- Pca2_1 Hf0.5Zr0.5O2 (010) slab in vacuum (6 cation layers), polarization along c, Hf and Zr in alternating planes, 2×1 cell, clean surfaces, 2 Gd substituting for Hf and 1 O vacancy per 53 Å² cell, dopants in the central layers: one-shot HSE06 on r²SCAN+rVV10 orbitals and geometries (remark: not checked against measurements; the doped film is only metastable; includes a rearrangement of a face) solution energy relative to bixbyite Gd2O3 and monoclinic HfO2 -0.154 eV per Gd